Relaxed structures from a DFT study of interstitial O near the interface of ZrO2/SiO2 on Si(001)

They can include metastable forms and reference structures, such as a clean host or a free molecule. Learned potentials proposed many of the starting structures, and made any amorphous part.

A periodic cell (H8O261Si244Zr66, charge -1, net moment 1 μB), relaxed in HSE06:
579
Lattice="10.8885 10.8885 0 -10.8885 10.8885 0 1.0815 -0.3679 38.1182" pbc="T T T"
O -2.565 8.115 0.222
O -8.032 13.616 0.165
O 2.856 13.616 0.162
O -2.565 19.001 0.223
Si -1.423 9.268 0.286
Si -6.853 14.738 0.301
Si 4.034 14.738 0.299
Si -1.424 20.155 0.287
Si 1.6 1.727 0.434
Si 2.008 7.053 0.392
Si -6.783 9.389 0.447
Si 4.107 9.389 0.448
Si 1.6 12.615 0.433
Si 2.007 17.941 0.391
Si -3.683 6.976 0.514
Si -3.683 17.862 0.517
Si -1.709 3.574 0.637
Si -3.38 12.685 0.596
Si 7.508 12.684 0.595
Si -1.709 14.464 0.639
Si 0.247 8.149 1.566
Si -8.058 10.944 1.641
Si 2.83 10.944 1.641
Si 0.246 19.036 1.566
Si 3.03 5.461 1.732
Si -2.406 10.906 1.735
Si 8.481 10.905 1.735
Si -5.215 13.67 1.678
Si 5.671 13.669 1.674
Si 3.027 16.348 1.731
Si -2.576 5.389 1.818
Si -5.252 8.194 1.765
Si 5.636 8.194 1.768
Si -2.577 16.276 1.822
Si 0.105 2.762 1.87
Si 0.105 13.65 1.869
Si -1.101 6.798 3.015
Si -9.361 9.537 3.016
Si 1.527 9.538 3.017
Si -6.617 12.271 2.998
Si 4.271 12.271 2.997
Si -1.101 17.686 3.017
Si 1.561 4.161 3.083
Si -6.55 6.803 3.14
Si 4.34 6.803 3.145
Si -3.855 9.575 3.066
Si 7.033 9.574 3.068
Si 1.56 15.049 3.084
Si -1.105 1.296 3.208
Si -3.967 4.112 3.169
Si -1.104 12.185 3.209
Si -3.965 14.999 3.177
Si -2.544 2.715 4.447
Si -7.978 8.194 4.401
Si -2.483 8.17 4.388
Si 2.91 8.196 4.403
Si -5.258 10.921 4.403
Si 5.628 10.921 4.403
Si -7.96 13.633 4.396
Si 2.927 13.632 4.396
Si -2.484 19.057 4.39
Si -5.248 5.47 4.547
Si 0.215 5.493 4.456
Si -10.634 10.839 4.512
Si 0.255 10.841 4.513
Si -2.539 13.601 4.454
Si 0.214 16.38 4.458
Si 5.642 5.471 4.555
Si -1.162 4.098 5.782
Si 4.25 4.087 5.822
Si -3.839 6.841 5.812
Si 7.055 6.841 5.822
Si 1.564 6.854 5.798
Si -6.606 9.548 5.775
Si -1.154 9.504 5.814
Si 4.281 9.551 5.778
Si -9.285 12.265 5.801
Si -3.907 12.258 5.799
Si 1.603 12.266 5.805
Si 6.977 12.263 5.795
Si -1.157 14.985 5.791
Si 4.252 14.976 5.818
Si 1.567 17.739 5.797
Si -1.154 20.392 5.814
Si 0.203 2.732 7.139
Si -2.526 10.893 7.134
Si 8.359 10.898 7.126
Si -2.499 5.461 7.17
Si 2.907 5.481 7.151
Si -5.231 8.196 7.151
Si 0.206 8.17 7.187
Si 5.657 8.2 7.153
Si -7.938 10.913 7.174
Si 2.947 10.914 7.18
Si -5.251 13.625 7.159
Si 0.211 13.622 7.151
Si 5.631 13.624 7.16
Si -2.497 16.344 7.183
Si 2.912 16.367 7.151
Si 0.205 19.053 7.183
Si -1.176 1.367 8.493
Si -3.886 4.095 8.503
Si 1.541 4.125 8.491
Si -6.598 6.819 8.51
Si -1.161 6.825 8.549
Si 4.291 6.821 8.508
Si -9.318 9.538 8.515
Si 1.567 9.544 8.525
Si -3.866 9.55 8.514
Si 7.021 9.564 8.512
Si -6.578 12.273 8.54
Si -1.174 12.258 8.498
Si 4.303 12.277 8.548
Si -3.888 14.978 8.517
Si 1.565 15.01 8.504
Si -1.145 17.703 8.556
Si 2.931 2.794 9.832
Si 11.052 10.871 9.85
Si -5.232 5.458 9.87
Si 0.192 5.455 9.887
Si 5.647 5.459 9.876
Si -7.942 8.192 9.882
Si -2.523 8.202 9.906
Si 2.95 8.192 9.881
Si 8.36 8.197 9.884
Si -5.193 10.916 9.883
Si 0.167 10.885 9.862
Si 5.684 10.918 9.889
Si -2.538 13.608 9.878
Si 8.345 13.611 9.866
Si 2.938 13.677 9.869
Si 0.218 16.335 9.899
Si 1.554 1.391 11.086
Si 1.535 12.293 11.126
Si -1.209 4.1 11.212
Si -3.904 6.832 11.237
Si 1.558 6.836 11.217
Si 6.99 6.841 11.226
Si -6.533 9.544 11.22
Si 4.357 9.534 11.232
Si -1.174 14.971 11.212
Si 1.581 17.718 11.242
Si 4.278 4.123 11.256
Si 9.703 9.537 11.288
Si -1.2 9.577 11.304
Si -3.854 12.239 11.3
Si 7.021 12.263 11.292
Si 4.328 15.004 11.272
Si -7.931 10.984 12.418
Si 2.958 10.978 12.422
Si 0.171 2.672 12.45
Si 0.132 13.534 12.522
Si -2.525 16.374 12.544
Si -2.555 5.48 12.594
Si 2.94 5.538 12.603
Si 0.21 8.194 12.591
Si -5.26 13.609 12.603
Si 2.992 16.418 12.604
Si 0.194 19.043 12.623
Si -5.199 8.198 12.662
Si 5.685 8.17 12.675
Si 8.327 10.873 12.699
Si 5.671 13.625 12.673
Si -2.519 10.925 12.771
Si 1.525 4.064 13.724
Si 1.568 14.949 13.692
Si -9.233 9.608 13.752
Si 1.631 9.638 13.766
Si -6.621 12.221 13.942
Si 4.273 12.209 13.947
Si 9.78 12.227 13.937
Si -3.883 15.002 13.86
Si -1.167 6.841 13.95
Si 4.203 6.939 14.038
Si 7.006 15.023 14.038
Si -1.171 17.667 14
Si -6.633 6.933 14.071
Si -1.225 12.374 14.109
Si -3.874 9.512 14.166
Si 7.016 9.51 14.154
Si 2.617 2.544 15.09
Si 0.032 5.197 15.08
Si 2.616 13.419 15.083
Si 0.145 16.071 15.109
Si 0.559 0.2 15.168
Si -2.172 2.981 15.204
Si -7.614 8.795 15.227
Si 3.26 8.786 15.217
Si -5.792 10.419 15.238
Si 5.093 10.4 15.233
Si 0.494 11.13 15.17
Si -5.034 5.775 15.344
Si -2.656 7.87 15.497
Si 8.222 7.889 15.496
Si -2.294 14.241 15.493
O 1.558 1.411 15.608
O 1.572 12.283 15.602
O -1.061 4.1 15.684
O 6.871 6.997 15.715
O -0.75 14.837 15.719
O -3.83 6.78 15.789
Si -4.309 16.28 15.762
H 0.939 16.773 16.149
H 0.808 5.815 16.177
O 3.025 3.338 16.448
O 3.031 14.22 16.44
O -2.983 15.586 16.401
O 8.165 13.105 16.541
O 0.311 10.277 16.575
H -5.53 10.85 16.641
H 5.369 10.826 16.636
O -2.747 13.105 16.614
O 0.315 21.161 16.574
O 2.485 8.669 16.691
O 2.491 19.568 16.698
O 5.327 5.237 16.797
O 5.154 16.28 16.766
O -1.998 8.111 16.997
O -1.994 18.961 16.999
Si 1.283 9.388 17.53
Si 1.286 20.277 17.544
Si 2.56 3.416 17.99
Si 7.864 13.608 18.046
Si 2.579 14.276 17.988
O 6.457 14.401 17.98
O 1.042 4.017 18.113
O -0.865 5.953 18.055
Si -3.025 13.591 18.128
O -0.792 16.825 18.062
Si -1.102 7.546 18.235
O 0.335 8.279 18.233
O 1.075 14.881 18.156
Si 5.316 15.524 18.172
Si -1.087 18.403 18.234
O 0.333 19.178 18.245
O -4.519 14.228 18.301
Si -5.565 15.455 18.261
O -1.681 3.511 18.524
O 2.631 1.943 18.627
O 2.653 12.797 18.612
O -1.666 14.379 18.62
O 3.777 4.26 18.676
Si -0.406 4.527 18.683
O -8.917 10.29 18.703
O 1.973 10.266 18.705
O 3.824 15.096 18.664
Si -0.385 15.392 18.706
O -3.223 12.281 19.038
O 7.525 12.38 19.015
O -4.95 5.552 19.36
O 5.929 5.564 19.394
Si 2.053 11.644 19.545
Si -8.84 11.663 19.555
O -1.84 7.796 19.692
O -1.843 18.642 19.684
O 0.544 12.115 19.946
O 0.542 1.242 19.956
O 6.656 10.103 20.05
O -4.214 10.071 20.081
O -0.19 4.738 20.265
Si 7.535 11.453 20.323
O -0.157 15.64 20.289
Si -3.307 11.406 20.36
O 9.113 11.132 20.575
O -1.744 11.062 20.683
Si -4.521 5.184 20.878
O -7.966 11.486 20.902
O 2.929 11.48 20.895
Si -4.512 16.072 20.901
Si -0.496 1.019 21.146
O -3.075 4.542 21.171
Si -0.46 11.888 21.164
O -3.064 15.441 21.206
Si -1.685 8.003 21.296
Si -1.674 18.876 21.282
Zr -4.911 8.795 21.383
Zr 5.991 8.798 21.355
O -5.6 15.033 21.542
O 5.273 15.042 21.52
O 6.353 6.65 21.61
O -4.541 6.65 21.587
O -0.521 8.945 21.735
O -3.828 12.111 21.714
O 7.045 12.136 21.698
O -0.514 19.842 21.681
O 3.267 5.76 21.781
O 3.254 16.653 21.777
Zr -1.17 4.466 21.886
Zr -1.153 15.348 21.888
O -0.849 2.407 21.97
O -6.758 8.238 21.991
O 4.154 8.233 21.992
O -0.825 13.279 21.984
O -1.569 6.584 22.13
O -3.039 8.558 22.105
O 7.859 8.559 22.078
O -1.548 17.477 22.148
O 2.849 3.158 22.248
O 2.836 14.05 22.24
Si 3.9 4.365 22.297
O 1.565 7.686 22.27
Si 3.887 15.256 22.285
O 1.544 18.568 22.277
O 0.181 0.285 22.427
O 0.274 11.181 22.431
Si 3.032 7.184 22.489
Si 3.014 18.073 22.492
O -5.504 10.277 22.669
O 5.43 10.253 22.661
Zr -7.756 11.923 22.817
Zr 3.107 11.926 22.808
O 0.393 4.8 23.24
Zr 0.716 9.227 23.236
Zr 0.691 20.118 23.223
O 0.397 15.688 23.253
Zr -3.308 6.631 23.409
O -8.3 9.968 23.376
O 2.621 9.962 23.38
Zr -3.303 17.513 23.409
Zr -4.307 11.753 23.606
Zr 6.577 11.758 23.595
O -6.016 12.817 23.672
O 4.857 12.801 23.66
O 1.61 1.818 23.831
O -4.421 5.018 23.949
O 1.624 12.721 23.864
O 3.862 15.472 23.941
O 3.862 4.582 23.952
O -2.033 4.879 24.03
O -2.029 15.769 24.042
O -4.416 15.903 23.959
Zr -0.451 1.548 24.055
O -5.005 7.615 24.148
Zr -0.438 12.44 24.06
O -2.463 12.887 24.106
O 8.415 12.887 24.097
O 3.356 7.201 24.156
O 5.895 7.608 24.169
Zr -6.45 9.209 24.239
Zr 4.459 9.203 24.237
O 3.345 18.092 24.157
Zr 1.852 3.831 24.259
Zr 1.856 14.73 24.273
Zr -0.462 6.028 24.834
O 0.581 7.835 24.797
Zr -0.464 16.924 24.835
O 0.576 18.732 24.795
O -2.164 7.444 24.877
O -0.242 10.626 24.852
O 10.641 10.627 24.854
O -2.165 18.337 24.882
O -4.652 10.162 24.989
O 6.239 10.171 24.99
Zr 5.04 5.931 25.115
Zr 7.512 14.513 25.147
Zr 5.034 16.821 25.109
O -7.17 11.198 25.208
O 3.719 11.199 25.224
Zr -3.367 14.51 25.151
O 0.115 3.073 25.362
O 0.113 13.962 25.373
O 1.379 5.481 25.564
O -4.311 12.578 25.622
O 6.569 12.586 25.613
O 1.376 16.377 25.573
Zr -6.352 13.085 25.816
Zr 4.53 13.078 25.816
O 2.714 3.02 26.003
O 2.718 13.921 26.018
Zr 2.149 7.312 26.146
O -7.176 8.764 26.149
O 3.716 8.759 26.146
O -5.291 14.901 26.076
O 5.592 14.905 26.068
Zr 2.143 18.206 26.147
O -4.187 6.281 26.458
O 6.703 6.277 26.469
O 3.758 6.023 26.648
O -2.278 9.769 26.633
O 8.609 9.771 26.637
O 3.757 16.917 26.646
O -1.103 6.007 26.712
O -1.104 16.898 26.716
Zr -2.58 7.586 26.886
Zr 8.307 7.587 26.889
Zr -0.358 10.423 26.921
Zr 10.527 10.426 26.921
Zr -4.07 10.661 26.863
Zr 6.817 10.663 26.865
O 1.478 0.786 27.011
O -2.894 3.754 27.046
O 1.294 9.131 27.019
Zr -7.851 10.469 27.043
Zr 3.04 10.463 27.044
O 1.481 11.672 27.013
O 1.291 20.023 27.02
O -2.892 14.641 27.052
O -0.949 1.466 27.174
O -0.948 12.349 27.178
Zr 0.946 2.73 27.265
Zr 0.947 13.615 27.274
O -6.171 11.795 27.471
O 4.722 11.797 27.475
O -4.391 8.846 27.701
O 6.495 8.849 27.702
Zr -4.382 4.918 28.023
Zr -4.379 15.804 28.03
O -0.901 7.949 28.137
O -0.903 18.839 28.141
O 1.902 6.872 28.199
O 1.902 17.764 28.2
O -0.491 3.931 28.333
O -3.62 12.033 28.308
O 7.269 12.037 28.304
O -0.492 14.817 28.337
O 2.257 3.764 28.459
Zr -1.992 13.38 28.548
Zr 8.897 13.384 28.546
O 2.252 14.658 28.466
Zr 3.37 5.47 28.648
O -5.971 14.573 28.622
O 4.917 14.575 28.616
Zr 3.369 16.361 28.647
O -2.852 6.188 28.677
O -2.851 17.074 28.685
Zr -0.921 5.881 28.882
Zr -0.921 16.768 28.884
O -5.675 6.405 28.991
O 5.213 6.404 28.995
O -8.084 9.686 29.028
O 2.807 9.681 29.032
O -0.258 10.339 29.022
O 10.628 10.342 29.022
Zr 0.843 8.522 29.133
Zr 0.84 19.412 29.133
Zr 5.607 12.774 29.349
Zr -5.281 12.771 29.352
O 0.891 1.884 29.536
Zr -5.1 8.338 29.544
Zr 5.787 8.337 29.545
O 0.894 12.771 29.536
O -3.582 14.347 29.567
O 7.306 14.351 29.563
O -5.475 10.503 29.815
O 5.415 10.504 29.816
O -7.158 12.403 30.041
O 3.731 12.405 30.041
O 0.163 6.963 30.265
O 0.164 17.852 30.266
Zr 2.346 2.967 30.364
O -1.643 12.743 30.44
O 9.243 12.745 30.437
Zr 2.347 13.857 30.367
O 2.87 5.108 30.528
O 2.878 15.999 30.529
O -3.495 8.233 30.552
O 7.393 8.234 30.552
Zr -7.272 10.367 30.683
Zr 3.62 10.368 30.684
Zr 0.001 11.375 30.755
Zr 10.888 11.377 30.755
O -1.329 4.634 30.937
O -1.329 15.523 30.939
O 0.927 9.37 31.048
O 0.927 20.26 31.047
O -6.439 8.495 31.076
O 4.451 8.496 31.079
O -5.033 13.382 31.422
O 5.855 13.385 31.42
Zr -2.962 14.136 31.574
Zr 7.924 14.137 31.571
O 1.952 0.872 31.779
O 1.953 11.76 31.779
O 1.071 3.688 31.86
O 1.072 14.579 31.859
Si -3.169 8.425 32.121
Si 7.719 8.425 32.12
O 3.53 3.402 32.228
Si -0.295 4.501 32.157
O 3.529 14.29 32.23
Si -0.295 15.391 32.159
O -3.804 4.94 32.268
Zr 0.282 7.893 32.328
O -3.804 15.826 32.27
Zr 0.282 18.783 32.328
O 2.431 7.221 32.437
O -1.706 7.873 32.379
O 2.431 18.111 32.437
O -1.706 18.763 32.379
O -3.422 9.966 32.509
O 7.465 9.967 32.508
O -1.004 10.98 32.461
O 9.882 10.982 32.459
Zr 2.531 5.191 32.645
Zr 2.532 16.081 32.645
Si -6.051 13.491 32.691
Si 4.838 13.492 32.69
O 0.357 5.832 32.782
O -3.054 12.608 32.816
O 7.832 12.609 32.814
O 0.357 16.722 32.784
O -4.356 7.598 32.944
O 6.534 7.597 32.945
O -7.684 9.852 32.878
O 3.204 9.852 32.88
Si -2.47 11.144 33.115
Si 8.416 11.145 33.114
O -6.635 12.017 33.064
O 4.255 12.017 33.061
O 4.757 5.961 33.16
Zr -6.808 7.974 33.157
Zr 4.08 7.973 33.157
Si -8.144 11.378 33.165
Si 2.745 11.377 33.165
O 4.757 16.85 33.16
O -1.088 3.608 33.288
Si -4.488 5.952 33.289
Si 6.401 5.951 33.291
O -1.087 14.496 33.29
O -5.452 14.194 34.035
O 5.437 14.194 34.035
O 0.301 8.721 34.13
O 0.299 19.611 34.13
O 1.927 0.793 34.489
O 1.927 11.683 34.488
O 2.437 5.231 34.603
O 2.438 16.12 34.603
O -3.678 5.844 34.7
O -2.616 10.967 34.737
O 8.271 10.969 34.736
O -3.679 16.732 34.701
Si -0.883 3.445 34.941
Si -0.883 14.333 34.942
O 3.421 7.633 35.008
O 3.422 18.523 35.008
O 0.638 2.887 35.293
O 0.638 13.775 35.294
O -1.621 7.464 35.443
O -1.621 18.352 35.444
O 3.496 2.528 35.525
O -1.244 4.912 35.504
O -2.076 13.396 35.455
O 3.496 13.416 35.523
O 8.812 13.397 35.454
O -1.244 15.8 35.505
Si 1.967 1.945 35.639
Si 2.448 6.474 35.636
Si -0.132 8.144 35.566
Si 1.968 12.834 35.639
Si -5.769 13.677 35.565
Si 5.12 13.678 35.564
Si 2.448 17.363 35.635
Si -0.133 19.033 35.566
Si -2.393 6.061 35.679
O -4.672 12.463 35.705
O 6.216 12.463 35.706
Si -2.393 16.949 35.68
Si -3.061 12.139 35.756
Si 7.827 12.139 35.756
O 0.944 6.998 35.924
O 0.944 17.887 35.923
O -0.083 9.221 36.808
O -5.448 14.676 36.814
O 5.439 14.678 36.813
O -0.084 20.109 36.809
O 1.886 1.243 37.096
O 2.874 5.907 37.096
O 1.886 12.131 37.095
O 2.874 16.796 37.095
O -3.024 6.006 37.171
O -3.024 16.893 37.173
O -2.73 11.685 37.258
O 8.16 11.683 37.257
H -0.152 3.625 37.423
H -5.056 9.594 37.353
H 5.835 9.593 37.355
H -0.154 14.518 37.425
O -6.786 7.892 38.088
O 4.104 7.892 38.087
